| Crystal | Space group | Case | Theory | Remark | Result |
|---|---|---|---|---|---|
| Be$_2$MgN$_2$ | P-3m1, #164 | (01-11) slab | DFT (r2SCAN) | - | valence band maximum below the vacuum level 4.10 eV |
| F$_2$IrN$_4$ | I4$_1$/a, #88 | (110) slab | PET-MAD, on structures that it relaxed and DFT didn't | on (110), next to F and Ir | activation energy for dissociative chemisorption of H$_2$(g) (ML potential energies and geometries) 0.16 eV; H$_2$ dissociation barrier from the adsorbed state, with energies and relaxed structures from a machine-learned interatomic potential 0.36 eV; E$_{TS}$ for H$_2$ dissociation (relaxed and evaluated with an ML potential) 0.16 eV; dissociative adsorption energy of H$_2$ with fragments on neighboring sites, relaxed and evaluated with a machine-learned potential 0.06 eV |
| BaCa$_4$Te$_5$ | C2/m, #12 | - | r²SCAN+rVV10 | - | ΔE$_f$ -1.94 eV per atom |
| Li$_2$MnO$_4$Zr | I-4m2, #119 | - | r²SCAN+U | - | ρ$_{calc}$ 4.45 g/cm3; E$_{hull}$ (compound itself excluded from the hull) 19 meV atom⁻¹ |
| h-InO$_3$Y | - | (11-20) slab | DFT (r2SCAN) | - | surface formation energy 1.03 J/m2 |
| CuO$_6$V$_2$ | C2/c, #15 | - | r²SCAN+U | - | modulus of rigidity (G) 31 GPa; Young modulus 76 GPa |
| Heusler GaNbRu$_2$ | Fm-3m, #225 | - | DFT (r2SCAN) | - | magnetization M 0.00 μB/atom |
| Ni3Sn-type AlLa$_3$ | - | (21-30) slab | DFT (r2SCAN) | - | surface formation energy 0.87 J/m2 |
| InTe$_2$Y | P6$_3$/mmc, #194 | - | r²SCAN+rVV10 | - | modulus of rigidity (G) 21 GPa; Young modulus 51 GPa |
| D022 Ni$_3$V | I4/mmm, #139 | - | DFT (r2SCAN) | - | modulus of rigidity (G) 110 GPa; Young modulus 287 GPa |
| LiMnPd$_{14}$S$_{16}$ | Cm, #8 | (011) slab | DFT (r2SCAN) | may be polar | surface formation energy 0.86 J/m2 |
| InPt | P4/mmm, #123 | - | DFT (r2SCAN) | - | magnetization M 0.00 μB/atom |